When NaLiTe (Pnma) (at 300 K) is calculated with r2SCAN+rVV10, the size of cubic forces relative to harmonic forces in per cent for classical thermal motion is 25, the percentage contribution of four-phonon processes to the scattering of heat-carrying phonons is 11 and the percent of lattice heat conduction due to interband phonon tunneling is 5.
We ran r2SCAN on cubic spinel Ge$_3$N$_4$ and found that its mean onsite force constant of the germanium atoms is 371 N/m and its mean onsite force constant of the nitrogen atoms is 322 N/m.